DFT results

Pb₃MgGeTe₅ (R3m, rhombohedral), using the Pb₃MgSnTe₅ cell parameters by DFT-PBEsol => lowest zone-centre optic mode frequency (negative when imaginary) 17.65 cm^-1
Pb₃Sn₂SeTe₄ (I4mm, tetragonal), uniaxial strain ε = +2.4% along [100] by DFT-PBEsol => lowest zone-centre optic mode frequency (negative when imaginary) -34.13 cm^-1